According to RPBE//r2SCAN+rVV10, the removal of one surface atom as SiI(g) on I-adsorbed Si(111) (θ = 3.9 I/nm², clean starting surface: 2×2 with adatoms and rest atoms) (1.53 nm² surface cell) (remark: not checked against measurements; a rebuilt layer, which a real surface needn't reach; an upper bound) has an energy required for removal at the least strongly held site found, any ligands being taken from the surface of 4.16 eV. At the r2SCAN ΔSCF on r2SCAN+rVV10 geometries level, an N atom (in C8H24N4Ta; bonded to 2 C and Ta, and to Ga of the surface) of the adsorbed product of the step Ta(NMe2)5 → Ta(NMe2)4* + NMe2* on InGaZnO<sub>4</sub> (amorphous, bare surface) (θ = 0.86 nm⁻²) (remark: not checked against measurements; one small patch, and a learned potential made the glass; the product may have lower forms) shows a N 1s core-level shift referenced to N with 2 C neighbours and one Ta neighbour in Ta(NMe2)5 vapour, averaged over 5 such atoms of 1.44 eV, an initial-state contribution to the N 1s core-level binding-energy shift relative to N bonded to 2 C and Ta in gaseous Ta(NMe2)5, averaged over 5 such atoms of 2.42 eV and a screening contribution to the N 1s binding-energy shift relative to N bonded to 2 C and Ta in pentakis(dimethylamido)tantalum vapour, averaged over 5 such atoms of -0.98 eV. At the r2SCAN level, In on Ga's site next to Mg on Ga's site in wurtzite GaN (P63mc) (charge -1, Cs symmetry, local vibrational mode: the 3rd highest of 3, in a phonon gap) (remark: its lab check passed, but had no case like this) shows a Δω<sub>harm</sub> (²⁴Mg → ²⁶Mg at the defect Mg) of -5.2 cm-1. According to DD-RSH-CAM, substitutional Re on the Al site in tetragonal GaAlSb<sub>2</sub> (P-4m2) (alloy with an ordered atomic arrangement) has a nearest-neighbor Re-Sb distance (charge state +1) of 2.58 angstrom, a Δr(Re) from the lattice site, q = +1 of 0.06 angstrom, a nearest-neighbor Re-Sb distance (charge state 0) of 2.57 angstrom, a Δr(Re) from the lattice site, q = 0 of 0.03 angstrom, a nearest-neighbor Re-Sb distance (charge state -1) of 2.56 angstrom and a Δr(Re) from the lattice site, q = -1 of 0.11 angstrom. At the HSE06 level, V_O near an interface of Hf<sub>0.5</sub>Zr<sub>0.5</sub>O<sub>2</sub>/SiO<sub>2</sub>/Si(001) (interface 2 (first one between SiO<sub>2</sub> and Hf<sub>0.5</sub>Zr<sub>0.5</sub>O<sub>2</sub>), 0.9 Å into a-SiO<sub>2</sub>, site with bonds to 1 Si and 1 Zr) (remark: one site in one model; a metastable level; this method missed its lab check) shows a (+1/0) charge transition level above the Si VBM of 0.02 eV, a distance of the (+1/0) trap level below E<sub>C</sub> of Si of 1.11 eV, a thermodynamic transition level ε(+1/0) relative to the valence band maximum of amorphous SiO<sub>2</sub> of 3.56 eV, an E<sub>c</sub> − E(+1/0), amorphous SiO<sub>2</sub> of 3.91 eV, a thermodynamic transition level ε(+1/0) relative to the valence band maximum of amorphous Hf<sub>0.5</sub>Zr<sub>0.5</sub>O<sub>2</sub> of 3.12 eV and an E<sub>c</sub> − E(+1/0), amorphous Hf<sub>0.5</sub>Zr<sub>0.5</sub>O<sub>2</sub> of 2.19 eV. At the r2SCAN+rVV10 on rev-vdW-DF2 geometries level, an ordered monolayer of the carboxylic acid C12H22O2 (R-COOH → RCOO* + ½ H2, R = undec-10-enyl) on (111) face of bare silver (coverage 4.63 molecules nm⁻², 1 per surface cell) (remark: not checked against measurements) shows a per-molecule reaction energy ΔE<sub>r</sub> (from the uncoated surface and gaseous reactant, ΔE<sub>r</sub> < 0 favorable) of -1.27 eV and a Φ<sub>bare</sub> of 4.53 eV. According to r2SCAN, a Ga atom (bonded to 4 O; 3.90 Å from the defect) at an O vacancy (charge 0; the missing O was bonded to 2 Ga and 1 Zn; nearest metals Ga at 1.4 Å, Zn at 1.7 Å, Ga at 1.8 Å, Zn at 3.3 Å and Ga at 3.5 Å) in a-Ga-Zn-O (cation ratio Ga:Zn = 2:1) (remark: not checked against measurements; a learned potential made the glass; with the core hole its sign may differ) has a Ga 1s binding energy shift in the initial-state approximation, relative to the Ga mean in the pristine film of 0.03 eV and an initial-state contribution to the Ga 1s binding energy shift, referenced to the same atom with no defect present of -0.03 eV. At the harmonic transition-state theory on RPBE//rev-vdW-DF2 level, the Langmuir–Hinshelwood step cyclo[CCH<sub>2</sub>CHCHCCHCHCH](a) + O(a) → cyclo[CCHCHCHCCHCHCH](a) + OH(a) over Rh(100) shows a log10(k<sub>f</sub>/s⁻¹) at 200 °C, per site at unit coverages of 5.2, a log10(k<sub>f</sub>/s⁻¹) at 300 °C, per site at unit coverages of 6.6, a log10(k<sub>f</sub>/s⁻¹) at 400 °C, per site at unit coverages of 7.6 and a log10 of the reverse rate constant in s⁻¹ at 300 °C, per site at unit coverages of 4.8. According to r2SCAN+rVV10, the reaction O-AlCl2* + N2H4 → O-AlCl(NHNH2)* + HCl (co-reactant's ligand exchange; following O-H* + AlCl3 → O-AlCl2* + HCl; the grafted Al is bonded to one O and one OH of the surface) on SiO<sub>2</sub>(101) (α-cristobalite, 4.9 single silanols/nm²) (1.63 nm² supercell) (remark: not checked against measurements; includes a rearrangement of the surface) has a reactant adsorption energy (negative if bound) of -1.25 eV. According to HSE06, a Si vacancy near the pseudomorphic Si<sub>0.5</sub>Ge<sub>0.5</sub>/Si(001) interface (7.5 Å on the Si side of interface 1, site bonded to 4 Si atoms) (remark: one site in one model; this method missed its lab check; includes rebonding) has a trap energy E<sub>T</sub> − E<sub>v</sub> in Si<sub>0.5</sub>Ge<sub>0.5</sub> band-edge reference, vertical transition -1 → -2 of 0.73 eV, a relaxation energy after the vertical transition from charge -1 to -2 of 0.36 eV, a trap energy E<sub>T</sub> − E<sub>v</sub> in Si<sub>0.5</sub>Ge<sub>0.5</sub> band-edge reference, vertical transition -2 → -1 of 0.19 eV, a relaxation energy after the vertical transition from charge -2 to -1 of 0.18 eV and a ΔQ = (Σ m<sub>i</sub> ΔR_i²)^½ between charge states -1 and -2 of 6.0 amu^½ Å. According to binary-encounter-Bethe (BEB) theory on G0W0 levels//ωB97X-D3(BJ), gaseous Y(NHMe)3 (name: tris(methylamido)yttrium) (remark: not checked against measurements) has a total electron impact ionisation cross-section at 8 eV of 0.00184 Å², a total electron impact ionisation cross-section at 10 eV of 1.03 Å², a total electron impact ionisation cross-section at 12 eV of 2.48 Å², a total electron impact ionisation cross-section at 15 eV of 5.09 Å², a total electron impact ionisation cross-section at 20 eV of 10.2 Å² and a total electron impact ionisation cross-section at 30 eV of 16.9 Å². At the PBEsol (partly with r2SCAN force constants) + T-matrix and Boltzmann transport level, substitutional K on the Zn site in zinc oxide (defect charge -1, concentration 1e20 cm⁻³, carrier-phonon scattering not included) (remark: the same calculation in r2SCAN missed its lab check on dopants that give free carriers; the defect's scattering is probably a little low) shows a mean inverse phonon lifetime at 1.5 THz from defect-induced force-constant changes alone of 43 ns⁻¹, a mean inverse phonon lifetime at 2 THz from defect-induced force-constant changes alone of 110 ns⁻¹, a mean inverse phonon lifetime at 3 THz from defect-induced force-constant changes alone of 52 ns⁻¹ and a mean inverse phonon lifetime at 4 THz from defect-induced force-constant changes alone of 42 ns⁻¹. According to DD-r2SCAN, an O antisite on the N site in sinoite (disilicon dinitride oxide) (total spin moment of 0 μB in the +1 charge state and 1 μB in the 0 charge state) (remark: one charge is never the lowest (negative U)) has a transition level ε(+1/0) measured from the VBM of 5.46 eV and a donor ionization energy (+1/0) of 2.59 eV. At the r2SCAN+rVV10 level, bilayer GaS (parallel, AbbA BccB → AbbA CaaC sliding) (out-of-plane pressure of 8 GPa, stacking labeled bottom to top, anions in uppercase) (remark: this method missed its lab check) shows a shear soliton width (Frenkel-Kontorova model) of 1.98 nm. According to r2SCAN+rVV10, HfO<sub>2</sub> + 6.25 at.% Al + 3.12 at.% W (cation basis), orthorhombic Pbca, antipolar (unstressed, disorder represented by a single Hf<sub>29</sub>Al<sub>2</sub>WO<sub>64</sub> quasirandom cell) (remark: not checked against measurements) has a smallest pseudocubic lattice constant of 4.963 angstrom, an intermediate pseudocubic lattice parameter of 5.030 angstrom and a longest edge of the pseudocubic cell of 5.190 angstrom. At the r2SCAN on HSE06 geometries level, a Zn–Li defect pair (Zn<sub>Al</sub>–Li<sub>Al</sub>) in aluminum nitride (q = -1, S = 1, approx. Cs point group) shows a total spin-up minus spin-down population of the Al atoms of 0.00 electrons, a total spin-up minus spin-down population of the Li atoms of 0.06 electrons, a total spin-up minus spin-down population of the N atoms of 1.91 electrons and a total spin-up minus spin-down population of the Zn atoms of 0.03 electrons. At the PBEsol level, the band of the rock of CH3 bonded to Si (mixed with the antisymmetric Si-C stretch of CH3 bonded to Si; the 2nd highest in wavenumber of 3 such; 2 modes per cell) at the reacting site after the step SiMe3Cl → SiMe3* + Cl* on bare m-HfO<sub>2</sub>(-111) (cell area 1.3 nm²) (remark: such values missed their lab check in r2SCAN+rVV10; the product may have lower forms) shows an intensity-weighted mean harmonic frequency of 731 cm-1. According to r2SCAN, one excess Pd atom in hexagonal vanadium nitride (P-6m2) (on a V site, having kicked out the V atom) has a q<sub>Bader</sub>(Pd) of 0.17 e, a local magnetic moment on Pd of 0 μB, an Ω<sub>rel</sub> of 23.1 Å³, a shortest palladium-nitrogen distance of 1.96 angstrom and a shortest palladium-vanadium distance of 2.14 angstrom. At the rev-vdW-DF2 level, the CCHCHCHCHCH ring adsorbed on Ir(100) shows a net adsorbate charge (Bader partitioning of the electron density) of -0.21 e, a work function change upon adsorption at one adsorbate per 1.19 nm² of -0.98 eV and a harmonic ν<sub>max</sub> of the adsorbate of 3077 cm-1. According to rev-vdW-DF2//r2SCAN+rVV10, the etch step (*Ge)GeCl3 → *GeCl + GeCl2(g) (GeCl2 leaving; once the site has reacted with 2 HCl) on Ge(100)-(2×1), with one H on each dimer atom (1.28 nm² cell) (remark: r2SCAN+rVV10 missed its lab check on barriers; may include the relief of strain in an etched pit) has an energy barrier for the back reaction from the adsorbed product complex of 0.26 eV. According to RPBE on r2SCAN geometries, Ru diffusion via vacancies in cubic Mo<sub>3</sub>Al (Pm-3n) (substitutional on the Mo site, paired with V_Mo) (remark: the same calculation in r2SCAN missed its lab check; an upper bound) has a diffusion activation energy at constant vacancy concentration of 2.81 eV. At the PBE0-D3(BJ) on r2SCAN+rVV10 geometries level, the reaction Se-Se + HCl → Se-Cl + H-Se of one molecule with one Se-Se bond in non-crystalline GeSe<sub>2</sub> (at one 2.44 Å bond picked as typical, with the attacked Se bonded to 1 Ge and 1 Se, and the leaving Se to 1 Ge and 1 Se at an angle of 93° to the bond) (remark: a learned potential made the glass; the gap nearly closes, so one determinant may be unreliable) shows a theoretical transition-state band gap at Γ of 1.24 eV. According to RPBE//rev-vdW-DF2, an adlayer of C2H5 on Al/Cu-terminated θ-CuAl2(101) (1.41 nm² cell) (remark: not checked against measurements; the surface itself rearranges; may be far too high, as forms that rebuild the surface were set aside) has an E<sub>f</sub> per adsorbate at 8.5 nm⁻² (average, referenced to CH<sub>4</sub>(g) and H<sub>2</sub>(g)) of 2.48 eV. At the r2SCAN level, V_O with added N near the a-Al<sub>2</sub>O<sub>3</sub>/a-InGaZn<sub>4</sub>O<sub>7</sub> interface (in the amorphous InGaZn<sub>4</sub>O<sub>7</sub>, 1.0 Å away from interface 1) (remark: one site in one model; a metastable level in HSE06; the glass itself may hold the carrier; includes a wider rearrangement of the stack; the same calculation in HSE06 missed its lab check) shows a thermodynamic transition level ε(+3/+2) relative to the valence band maximum of amorphous InGaZn<sub>4</sub>O<sub>7</sub> of 0.16 eV. According to PBEsol ΔSCF on r2SCAN+rVV10 geometries, a surface Ti atom (bonded to 5 O, and to N of the adsorbate; 1.6 Å below the adsorbate-free surface's top heavy atom) beside intact adsorbed NH3 on hydroxylated anatase TiO<sub>2</sub>(001) surface (4.7 terminal OH/nm²) (θ = 0.78 nm⁻²) (remark: the real surface's full reconstruction is left out; its calibration, in a metal, may not carry over; at best metastable, as a reacted form is lower; less sure for a transition metal in a compound) has a Ti 2p3/2 binding energy (referenced to the vacuum level of the adsorbate-free surface, calibrated to one measured line) of 463.00 eV. At the rev-vdW-DF2 level, solid Rh(C10H16)(C5Me5) (C10H16 has SMILES CC1=C(C)C(C)C(C)=C1C) (molecular crystal, orthorhombic, Pbca, Z = 8) shows a mean Rh-C bond length of 2.188 angstrom, a shortest intermolecular hydrogen–hydrogen contact distance of 2.18 angstrom, a min. intermol. C-H dist. of 2.78 angstrom and a shortest intermolecular carbon–carbon contact distance of 3.65 angstrom. According to PBEsol, polar o-Hf<sub>0.5</sub>Zr<sub>0.5</sub>O<sub>2</sub> co-doped on the cation sublattice with Y (6.25%) and W (3.12%) (zero stress, single Zr<sub>15</sub>Hf<sub>14</sub>Y<sub>2</sub>WO<sub>64</sub> SQS, single domain, axis 1 ∥ long axis, axis 3 ∥ P (fluorite reference)) (remark: not checked against measurements) has a piezoelectric strain coefficient d<sub>33</sub> of -2.3 pm/V, a piezoelectric strain coefficient d<sub>31</sub> of -3.2 pm/V, a piezoelectric strain coefficient d<sub>32</sub> of -2.4 pm/V, a piezoelectric strain coefficient d<sub>15</sub> of -3.0 pm/V, a piezoelectric strain coefficient d<sub>24</sub> of 8.7 pm/V and a d<sub>33,f</sub> with in-plane substrate clamping, along c of -4.10 pm/V. At the r2SCAN ΔSCF level, an In atom (neighbours O at 2.07, 2.15, 2.18 and 2.19 Å; H at 1.82 Å; nearest metal Zn at 2.88 Å; 1.82 Å from the defect) at an O vacancy holding one H (charge -1; as H on metal; the missing O was bonded to 3 In; nearest metals In at 1.4 Å, In at 2.2 Å, In at 2.6 Å, In at 3.6 Å and Ga at 3.8 Å) in amorphous In-Ga-Zn-O (In:Ga:Zn = 4:1:1) (remark: not checked against measurements; a learned potential made the glass; metals trap two of the electrons, and in HSE06 such forms are almost never as stable as charge +1; includes a lasting rearrangement of the glass; without the cell's charged background, about 0.2 eV higher per unit of positive charge) shows an E<sub>B</sub>(In 3d) − ⟨E<sub>B</sub>(In 3d, defect-free film)⟩ of -0.15 eV. At the HSE06 level, an O vacancy near the interface of amorphous La2O3 on amorphous SiO2 (1.6 Å into the amorphous SiO2 from interface 1, at a site bonded to 2 Si) (remark: one site in one model; the defect moves or rebonds away from this site; not converged with the cell's size; this method missed its lab check; includes rebonding) shows a ΔQ = (Σ m<sub>i</sub> ΔR_i²)^½ between charge states +2 and 0 of 28.4 amu^½ Å. At the r2SCAN+rVV10 level, the reaction CH3* + H* → CH4(g) (recombinative desorption) at two top atoms that face each other across a trough (Al-CH3 and Sb-H) on otherwise clean AlSb(110) (1.61 nm² cell) shows a TS distance between the C and H atoms that become bonded of 1.58 angstrom, a d(Al–C) at the TS (bond cleaved) of 2.12 angstrom, a d(Sb–H) at the TS (bond cleaved) of 1.98 angstrom and a lower limit of the transition-state imaginary frequency of 1152 cm-1. According to DD-PBE0 on HSE06 geometries, a S–B defect pair (S<sub>C</sub>–B<sub>C</sub>) in 4H-silicon carbide (4H polytype, q = 0, S = 1/2, C(h)–C(k) pair, ≈C1 point group) (remark: probably depends on the cell's size) has a total spin-up minus spin-down population of the B atoms of 0.00 electrons, a total spin-up minus spin-down population of the C atoms of 0.27 electrons, a total spin-up minus spin-down population of the S atoms of 0.03 electrons and a total spin-up minus spin-down population of the Si atoms of 0.71 electrons. According to r2SCAN-D4/SMD//B3LYP-D4, the reaction Si(OH)<sub>3</sub>-Si(SiH<sub>3</sub>)<sub>3</sub> + HF (Si-Si cleavage, aqueous, Si cluster model) (extra explicit waters: 3, etchant: 1 M, mechanism: associative) (remark: this method missed its lab check; the change with temperature is unreliable) has a common logarithm of the transition-state theory (TST) rate per bond per second in 1 molar etchant at 80 °C of 4.0.